DFT results

Within LAK on r2SCAN geometries, an O atom (bonded to 2 In and 2 Zn at 1.93 to 2.18 Å) in a-InGaZnO4 (low density, 5.24 g/cc) (pristine structure from quench run 8) (remark: such values missed their lab check; a learned potential made the glass; the sign means little, as η is near 1) is found to have a ¹⁷O quadrupole coupling constant (C_Q) of -1.02 MHz.